## AuNbSe4 (P63/mmc)
r2SCAN+rVV10 results
density: 7.53 g/cm3
energy relative to competing phases: 177 meV per atom
cohesive energy Ec: 3.95 eV atom⁻¹
D(EF): 0.60 per eV per atom

## NiMnSc2O6 (R3)
r2SCAN+U results
density: 4.74 g/cm3
energy relative to competing phases: 42 meV per atom

## potassium sodium silver telluride (KNaAg2Te2) (C2/m)
r2SCAN+rVV10 results
density: 5.03 g/cm3
cohesive energy Ec: 2.87 eV atom⁻¹

## AlAuTeO6 (P2/m), spin-restricted
DFT-r2SCAN results
density: 6.46 g/cm3
cohesive energy Ec: 4.30 eV atom⁻¹

## magnesium indium nitride (MgInN) (P2221)
DFT-r2SCAN results
density: 4.67 g/cm3
energy relative to competing phases: 309 meV per atom
cohesive energy Ec: 3.19 eV atom⁻¹
D(EF): 0.22 per eV per atom

## strontium yttrium oxide (Sr2Y2O5) (P21/m)
DFT-r2SCAN results
density: 5.21 g/cm3
energy relative to competing phases: 60 meV per atom
cohesive energy Ec: 6.31 eV atom⁻¹

## hafnium vanadium iron carbide (HfVFeC) (I4mm)
DFT-r2SCAN results
density: 9.53 g/cm3
energy relative to competing phases: 122 meV per atom
cohesive energy Ec: 6.30 eV atom⁻¹
D(EF): 0.39 per eV per atom

## zirconium nickel arsenide (Zr2NiAs2) (P63/mmc)
DFT-r2SCAN results
density: 7.41 g/cm3
energy relative to competing phases: -32 meV per atom
cohesive energy Ec: 5.50 eV atom⁻¹
D(EF): 0.16 per eV per atom

## manganese vanadium sulfide (Mn2VS3) (R-3c)
r2SCAN+rVV10 results
density: 4.34 g/cm3
energy relative to competing phases: 11 meV per atom
cohesive energy Ec: 4.68 eV atom⁻¹

## indium nitride (In3N) (P3m1)
DFT-r2SCAN results
density: 6.96 g/cm3
cohesive energy Ec: 2.96 eV atom⁻¹
D(EF): 0.20 per eV per atom

## gold aluminum silicide (Au6AlSi) (I-42m)
DFT-r2SCAN results
density: 13.75 g/cm3
energy relative to competing phases: 103 meV per atom
cohesive energy Ec: 3.64 eV atom⁻¹
D(EF): 0.32 per eV per atom

## thallium nickel telluride (TlNi2Te3) (P-3m1)
r2SCAN+rVV10 results
density: 8.19 g/cm3
energy relative to competing phases: -9 meV per atom
cohesive energy Ec: 3.54 eV atom⁻¹
D(EF): 0.23 per eV per atom

## Mg3NTe2 (R-3m)
r2SCAN+rVV10 results
density: 3.92 g/cm3
energy relative to competing phases: 107 meV per atom
cohesive energy Ec: 3.39 eV atom⁻¹

## AlCa2Li9NF13 (I4/mmm)
DFT-r2SCAN results
density: 2.96 g/cm3
energy relative to competing phases: 30 meV per atom
cohesive energy Ec: 4.74 eV atom⁻¹

## scandium tungsten copper carbide (ScWCu2C) (C2/m)
DFT-r2SCAN results
density: 9.27 g/cm3
energy relative to competing phases: 72 meV per atom
cohesive energy Ec: 5.71 eV atom⁻¹
D(EF): 0.33 per eV per atom

## scandium tungsten oxide (Sc2WO5) (C2/m)
DFT-r2SCAN results
density: 6.49 g/cm3
energy relative to competing phases: 32 meV per atom
cohesive energy Ec: 6.96 eV atom⁻¹